With DFT (r2SCAN), we obtain for the Ti-V-Ru compound Ti₂VRu [P4/mmm, tetragonal] a minimum Ti–Ru interatomic distance of 2.67 Å and a minimum Ti–V interatomic distance of 2.74 Å.